Relaxed structures from a DFT study of interstitial O near the interface of SiO2 on the polar faces of 4H-SiC

They can include metastable forms and reference structures, such as a clean host or a free molecule. Learned potentials proposed many of the starting structures, and made any amorphous part.

A periodic cell (C182H16O127Si240, charge +1, net moment 1 μB), relaxed in HSE06:
565
Lattice="10.6704 11.089 0 -11.524 11.089 0 -0.8096 0.6209 25.9901" pbc="T T T"
O 1.841 5.592 0.27
C 0.629 5.152 0.413
C 3.614 15.724 0.509
C 4.195 4.633 0.555
C 2.724 18.723 0.636
C -4.977 6.866 0.703
C 6.185 6.874 0.712
C 3.259 7.695 0.664
C -2.834 9.021 0.705
C 8.279 9.041 0.711
C -3.555 12.13 0.741
C -6.584 12.731 0.657
C 4.49 12.716 0.652
C 0.54 16.388 0.732
C 1.885 2.417 0.76
C -1.182 3.014 0.781
C -2.027 6.044 0.773
C 0.194 8.25 0.792
C -5.8 9.821 0.787
C 5.327 9.845 0.795
C 2.313 10.548 0.763
C -8.785 10.577 0.764
C -0.67 11.185 0.771
C 10.417 11.219 0.774
C 7.495 12.111 0.761
C 1.46 13.462 0.769
C -1.49 14.127 0.803
C -4.433 14.968 0.792
C 6.556 14.962 0.79
C -2.326 17.157 0.816
C -0.245 19.387 0.813
Si 3.192 13.985 1.241
Si 2.314 16.945 1.18
Si 3.086 5.954 1.263
Si -6.245 8.095 1.34
Si -4.069 10.329 1.279
Si 7.038 10.325 1.299
Si -7.872 14.005 1.255
Si -5.686 16.215 1.321
Si 5.277 16.218 1.301
Si 0.494 3.459 1.395
Si -2.428 4.296 1.407
Si -0.372 6.603 1.411
Si -3.305 7.336 1.365
Si 4.942 8.134 1.353
Si 1.913 8.813 1.361
Si -1.122 9.49 1.38
Si 4.029 11.042 1.37
Si -7.065 11.053 1.368
Si 1.033 11.744 1.387
Si -10.069 11.758 1.39
Si 6.137 13.249 1.375
Si -4.913 13.266 1.363
Si 0.189 14.665 1.398
Si -2.747 15.403 1.408
Si -0.645 17.678 1.447
Si -3.645 18.418 1.36
Si 1.461 19.919 1.355
Si -1.54 20.597 1.384
Si -1.885 12.445 1.509
Si 9.162 12.425 1.51
C 2.784 5.85 3.128
C 2.32 16.935 3.13
C 0.607 3.62 3.239
C -0.231 6.549 3.244
C -3.235 7.319 3.237
C -6.227 8.076 3.221
C 4.898 8.08 3.232
C 1.905 8.803 3.236
C -4.065 10.313 3.194
C 7.037 10.313 3.21
C -7.062 11.041 3.245
C 4.032 11.033 3.247
C -4.923 13.243 3.245
C -7.895 13.99 3.168
C 3.19 13.986 3.167
C -5.765 16.205 3.214
C 5.289 16.202 3.2
C -3.636 18.413 3.243
C 1.477 19.902 3.239
C -2.382 4.354 3.267
C -1.098 9.512 3.256
C -10.056 11.767 3.264
C 1.042 11.752 3.264
C -1.918 12.472 3.34
C 9.167 12.478 3.34
C 6.154 13.237 3.253
C 0.198 14.696 3.272
C -2.772 15.445 3.276
C -0.643 17.664 3.298
C -1.522 20.618 3.264
Si 2.35 4.123 3.809
Si 1.498 7.073 3.832
Si -4.517 8.578 3.843
Si 1.915 15.216 3.829
Si 4.013 17.434 3.83
Si 0.203 1.89 3.926
Si -0.675 4.837 3.889
Si -3.678 5.595 3.862
Si 4.489 6.351 3.852
Si -1.529 7.804 3.885
Si 6.608 8.575 3.856
Si -7.493 9.313 3.872
Si 3.613 9.307 3.874
Si 0.617 10.026 3.884
Si -2.373 10.749 3.903
Si 8.727 10.749 3.914
Si -5.352 11.521 3.867
Si 5.74 11.514 3.875
Si -8.336 12.27 3.864
Si 2.756 12.267 3.863
Si -0.213 12.983 3.928
Si -3.217 13.722 3.899
Si 7.857 13.716 3.901
Si -6.2 14.48 3.854
Si 4.873 14.477 3.854
Si -1.068 15.934 3.904
Si -4.061 16.687 3.872
Si 1.072 18.166 3.858
Si -1.933 18.898 3.897
Si 0.192 21.12 3.887
C 2.341 4.127 5.716
C -3.661 5.596 5.746
C 4.461 6.345 5.738
C 1.489 7.067 5.725
C -4.51 8.567 5.736
C 6.596 8.566 5.747
C -6.208 14.473 5.747
C 4.883 14.471 5.748
C 1.919 15.216 5.737
C 4.025 17.435 5.73
C 1.069 18.166 5.75
C 0.2 1.903 5.791
C -0.659 4.849 5.759
C -1.512 7.801 5.76
C -7.49 9.308 5.762
C 3.608 9.301 5.762
C 0.621 10.027 5.772
C -2.373 10.752 5.779
C 8.726 10.756 5.787
C -5.353 11.508 5.755
C 5.741 11.504 5.761
C -8.339 12.265 5.759
C 2.757 12.261 5.761
C -0.224 12.985 5.798
C -3.224 13.721 5.775
C 7.866 13.721 5.774
C -1.075 15.94 5.777
C -4.072 16.687 5.756
C -1.934 18.9 5.775
C 0.196 21.124 5.777
Si 0.64 3.632 6.378
Si -2.375 4.361 6.374
Si 2.763 5.844 6.376
Si -0.217 6.575 6.366
Si -3.237 7.327 6.362
Si -6.215 8.069 6.375
Si 4.89 8.071 6.381
Si -9.188 8.801 6.394
Si 1.907 8.795 6.385
Si -1.086 9.53 6.398
Si -4.082 10.278 6.399
Si 7.017 10.279 6.406
Si -7.059 11.028 6.394
Si 4.036 11.026 6.396
Si -10.04 11.76 6.406
Si 1.056 11.757 6.407
Si -1.943 12.483 6.389
Si 9.15 12.486 6.391
Si -4.935 13.227 6.382
Si 6.154 13.226 6.384
Si -7.909 13.984 6.385
Si 3.185 13.982 6.392
Si 0.217 14.717 6.386
Si -2.789 15.45 6.381
Si -5.785 16.2 6.369
Si 5.297 16.201 6.365
Si 2.336 16.934 6.387
Si -0.638 17.669 6.377
Si -3.652 18.419 6.373
Si -1.51 20.623 6.407
C -2.365 4.359 8.245
C -0.21 6.582 8.237
C -3.235 7.335 8.232
C -5.794 16.203 8.245
C 5.299 16.203 8.243
C -0.635 17.673 8.248
C -3.658 18.424 8.242
C 0.646 3.631 8.251
C 2.76 5.843 8.27
C -6.21 8.067 8.265
C 4.889 8.066 8.268
C -9.188 8.8 8.28
C 1.908 8.794 8.272
C -1.085 9.534 8.277
C -4.082 10.282 8.286
C 7.016 10.282 8.291
C -7.061 11.024 8.286
C 4.035 11.021 8.287
C -10.044 11.763 8.29
C 1.054 11.758 8.291
C -1.946 12.479 8.257
C 9.152 12.483 8.257
C -4.941 13.217 8.26
C 6.154 13.216 8.261
C -7.91 13.979 8.28
C 3.187 13.975 8.286
C 0.221 14.717 8.26
C -2.789 15.447 8.253
C 2.334 16.932 8.281
C -1.51 20.627 8.285
Si -1.055 3.108 8.848
Si -1.934 6.117 8.821
Si -4.529 14.947 8.838
Si 6.564 14.948 8.836
Si -2.357 17.205 8.829
Si 1.055 5.348 8.908
Si -4.933 6.833 8.888
Si -7.907 7.567 8.918
Si 3.191 7.566 8.915
Si 0.199 8.3 8.898
Si -2.8 9.047 8.902
Si -5.788 9.786 8.923
Si 5.31 9.786 8.926
Si -8.764 10.525 8.917
Si 2.333 10.522 8.915
Si -11.759 11.269 8.91
Si -0.663 11.266 8.908
Si -3.648 12.008 8.918
Si 7.449 12.009 8.919
Si -6.64 12.744 8.941
Si 4.456 12.741 8.944
Si -9.612 13.493 8.924
Si 1.485 13.49 8.928
Si -1.48 14.194 8.852
Si -7.488 15.699 8.916
Si 3.607 15.698 8.92
Si 0.628 16.436 8.914
Si -5.356 17.922 8.893
Si -0.226 19.391 8.905
Si -3.224 20.137 8.908
C -1.041 3.095 10.704
C -1.933 6.122 10.666
C -1.469 14.181 10.708
C -4.539 14.937 10.684
C 6.558 14.938 10.682
C -2.359 17.21 10.673
C 1.054 5.343 10.813
C -4.93 6.831 10.781
C -7.903 7.568 10.82
C 3.195 7.567 10.817
C 0.195 8.294 10.784
C -2.801 9.046 10.793
C -5.787 9.785 10.823
C 5.311 9.785 10.825
C -8.768 10.526 10.801
C 2.329 10.523 10.8
C -11.763 11.276 10.797
C -0.667 11.273 10.795
C -3.644 12.012 10.824
C 7.454 12.014 10.824
C -9.614 13.501 10.825
C 1.483 13.498 10.829
C -7.484 15.699 10.819
C 3.613 15.698 10.822
C 0.627 16.431 10.819
C -5.356 17.92 10.784
C -0.231 19.385 10.79
C -3.226 20.136 10.797
C -6.643 12.741 10.865
C 4.454 12.739 10.867
Si -2.363 4.355 11.089
Si -2.789 15.443 11.091
Si -5.325 5.094 11.387
Si -0.256 6.561 11.393
Si -3.214 7.3 11.384
Si -9.199 8.8 11.419
Si 1.898 8.798 11.416
Si -1.083 9.542 11.392
Si -4.077 10.281 11.439
Si 7.021 10.281 11.44
Si -10.051 11.766 11.407
Si 1.046 11.764 11.407
Si -5.751 16.182 11.387
Si -0.682 17.65 11.398
Si -3.639 18.388 11.388
Si -1.508 20.633 11.395
Si -1.508 1.428 11.453
Si 0.605 3.623 11.456
Si 2.766 5.843 11.453
Si -6.195 8.061 11.464
Si 4.902 8.061 11.464
Si -7.075 11 11.48
Si 4.022 10.998 11.481
Si -1.936 12.514 11.454
Si -4.917 13.254 11.451
Si 6.18 13.255 11.451
Si -7.922 13.992 11.5
Si 3.175 13.99 11.502
Si 0.178 14.71 11.458
Si 2.339 16.933 11.454
C -2.357 4.338 12.81
C -2.783 15.426 12.813
C -5.278 5.081 13.264
C -0.284 6.53 13.29
C -3.195 7.268 13.276
C -9.218 8.796 13.29
C 1.878 8.795 13.287
C -1.081 9.556 13.258
C -4.077 10.28 13.326
C 7.02 10.281 13.325
C -10.047 11.768 13.261
C 1.05 11.765 13.262
C -5.705 16.17 13.264
C -0.711 17.62 13.295
C -3.622 18.357 13.28
C -1.506 20.648 13.261
C -1.513 1.454 13.425
C 0.565 3.627 13.406
C 2.784 5.858 13.355
C -6.177 8.055 13.402
C 4.92 8.055 13.402
C -7.078 10.98 13.4
C 4.019 10.98 13.401
C -1.941 12.54 13.427
C -4.902 13.266 13.379
C 6.195 13.268 13.379
C 0.138 14.714 13.408
C 2.359 16.947 13.355
C -7.941 14.012 13.459
C 3.156 14.01 13.461
Si -0.903 4.793 13.839
Si -3.458 5.436 13.786
Si -1.501 7.813 13.839
Si -1.33 15.881 13.842
Si -3.885 16.524 13.788
Si -1.927 18.903 13.842
Si -2.741 2.882 13.87
Si -6.541 6.298 13.919
Si 4.556 6.297 13.918
Si 1.421 7.071 13.89
Si -10.478 10.047 13.881
Si 0.618 10.044 13.879
Si -2.367 10.773 13.926
Si 8.73 10.776 13.925
Si -3.168 13.97 13.871
Si 0.995 18.16 13.892
Si 0.225 1.874 13.99
Si 2.246 4.197 14.043
Si -4.432 8.525 13.956
Si 6.665 8.526 13.957
Si -7.542 9.215 14.032
Si 3.555 9.214 14.03
Si -5.356 11.519 13.965
Si 5.742 11.52 13.964
Si -8.363 12.237 13.959
Si 2.733 12.235 13.962
Si -0.202 12.96 13.991
Si -6.174 14.504 13.957
Si 4.922 14.504 13.958
Si 1.82 15.285 14.04
C -2.377 4.407 15.126
C -2.804 15.495 15.129
H 1.259 7.141 15.337
H 0.836 18.231 15.339
O -6.301 6.162 15.547
O 4.793 6.159 15.545
O -1.556 7.94 15.468
O -10.426 10.216 15.525
O 0.667 10.209 15.522
O -1.983 19.034 15.471
O 0.426 1.658 15.65
O -4.103 8.558 15.585
O 6.994 8.563 15.586
O -7.772 8.937 15.648
O 3.322 8.939 15.646
O -2.36 10.508 15.555
O 8.737 10.515 15.554
O -5.47 11.535 15.581
O 5.632 11.538 15.579
O -8.572 12.119 15.588
O 2.521 12.112 15.591
O -0.002 12.741 15.65
O -6.01 14.718 15.586
O 5.085 14.719 15.587
O 1.989 4.484 15.66
O 1.564 15.575 15.654
Si -2.607 8.998 16.12
Si -3.034 20.094 16.12
H -2.394 4.448 16.211
Si -9.995 11.634 16.215
Si 1.097 11.626 16.216
H -2.822 15.536 16.213
Si -6.339 16.001 16.514
Si 4.756 16.003 16.516
H -0.702 1.762 17.091
Si 2.401 5.135 17.095
O 2.445 6.749 17.081
Si -8.029 8.246 17.109
Si 3.073 8.246 17.106
Si -5.316 11.841 17.145
Si 5.791 11.842 17.142
H -1.133 12.85 17.082
Si 1.97 16.225 17.09
O 2.01 17.839 17.085
O -4.084 12.864 17.321
O 7.02 12.87 17.318
O -7.644 15.655 17.399
O 3.449 15.662 17.4
O -5.256 16.367 17.647
O -4.83 5.273 17.653
O -2.343 8.936 17.687
O 4.459 12.549 17.748
O -2.77 20.039 17.686
O -6.576 8.191 17.8
O 4.529 8.193 17.788
O -9.874 11.497 17.817
O 1.209 11.481 17.818
O -6.647 12.555 17.751
O -5.043 10.408 17.861
O 6.069 10.409 17.856
O -1.515 12.633 17.941
O -1.085 1.547 17.951
O -9.028 9.098 18.057
O 2.072 9.089 18.059
O 1.519 4.607 18.345
O 1.077 15.678 18.322
Si -2.924 13.246 18.377
Si 8.174 13.247 18.382
O -2.383 3.779 18.517
O -2.816 14.867 18.502
Si -5.528 9.071 18.639
Si 5.577 9.072 18.63
O -2.149 6.477 18.725
O -2.579 17.566 18.688
Si -2.715 7.984 18.932
Si -9.621 10.322 18.933
Si 1.47 10.31 18.935
Si -3.135 19.071 18.921
O -4.325 8.069 19.033
O -4.745 19.162 19.032
Si -6.97 13.313 19.15
Si 4.12 13.305 19.144
Si -5.229 5.036 19.246
Si -5.646 16.129 19.242
O -8.524 13.721 19.308
O 2.559 13.695 19.274
O -6.03 14.574 19.415
O 5.048 14.573 19.418
Si -2.41 5.069 19.494
Si -2.832 16.164 19.471
Si 1.454 14.8 19.644
Si 1.889 3.733 19.672
H -6.277 5.936 19.718
O 0.072 10.002 19.676
H -6.701 17.021 19.716
O -0.357 21.114 19.66
O -3.353 12.55 19.774
O 7.733 12.548 19.774
O -6.229 9.558 19.997
O 4.866 9.558 19.981
O -3.887 5.228 20.135
O -4.303 16.328 20.124
O 0.534 3.017 20.193
O -8.583 10.66 20.152
O 2.509 10.652 20.151
O 0.1 14.095 20.184
O -2.066 8.598 20.263
O -6.563 12.255 20.292
O 4.523 12.252 20.292
O -2.468 19.665 20.252
O -1.739 15.944 20.633
O -1.33 4.839 20.671
Si -7.038 10.767 20.668
Si 4.054 10.76 20.661
Si -1.019 9.686 20.821
Si -1.439 20.77 20.807
O 2.408 4.679 20.917
O 2.002 15.749 20.87
Si -0.518 3.58 21.294
O -1.852 10.982 21.312
O 9.225 10.958 21.301
Si 8.235 12.24 21.268
Si -2.851 12.258 21.272
Si -0.945 14.689 21.28
O -1.553 2.435 21.73
O -1.986 13.554 21.731
O 0.971 6.664 21.85
O 0.623 17.79 21.764
O -0.284 9.003 22.099
O -0.678 20.103 22.074
Si 1.624 5.228 22.231
O -6.578 10.685 22.224
O 4.513 10.664 22.215
O -4.173 12.03 22.202
O 6.914 12.022 22.203
Si 1.22 16.335 22.167
O 0.391 4.182 22.519
O -0.02 15.308 22.48
Si 0.104 7.624 22.812
Si -0.246 18.72 22.759
Si -5.476 11.547 23.055
Si 5.61 11.525 23.052
O -1.295 6.823 23.2
O -1.562 17.872 23.217
O 2.095 16.582 23.508
O 2.511 5.492 23.569
O -6.303 12.686 23.819
O 4.772 12.657 23.814
O -2.635 4.413 24.046
O 1.063 7.914 24.106
O -2.696 15.548 24.134
O 0.69 19.005 24.057
O 3.684 14.79 24.25
O -1.427 2.061 24.334
Si -1.9 5.849 24.325
O -6.041 6.006 24.322
O 3.906 8.142 24.283
O -7.203 8.192 24.277
O -4.488 8.297 24.264
O -8.762 10.123 24.341
O 2.361 10.092 24.335
O -4.937 10.706 24.317
O 6.153 10.665 24.298
O -0.009 11.232 24.348
O -11.116 11.33 24.343
O -1.767 13.116 24.336
O -7.399 14.804 24.252
O -6.417 17.089 24.314
O -4.854 19.357 24.293
O -2.397 10.369 24.357
O -8.891 12.688 24.386
O 2.193 12.658 24.379
O -2.821 21.49 24.357
Si -1.937 16.965 24.49
Si -7.811 16.281 24.627
Si 3.236 16.265 24.611
Si -5.818 7.533 24.822
Si 5.322 7.524 24.829
Si 2.417 8.544 24.778
Si -8.693 8.571 24.775
Si -3.812 9.695 24.838
Si 7.307 9.694 24.844
Si -7.436 13.304 24.758
Si 3.644 13.288 24.752
Si -9.614 11.347 24.911
Si 1.493 11.308 24.908
Si -1.471 11.622 24.897
Si 9.606 11.665 24.898
Si -2.449 3.103 25.039
Si -2.721 14.208 25.07
O -0.595 5.395 25.186
O -2.79 6.752 25.332
O -0.532 16.754 25.314
O -4.073 13.233 25.361
O 6.922 13.19 25.37
O -2.973 17.853 25.374
H 0.994 3.025 25.656
H -0.641 8.866 25.688
H -6.641 10.452 25.685
H 4.49 10.462 25.693
H 0.566 14.096 25.665
H -5.228 15.594 25.688
H 5.777 15.569 25.687
H -1.074 19.961 25.709
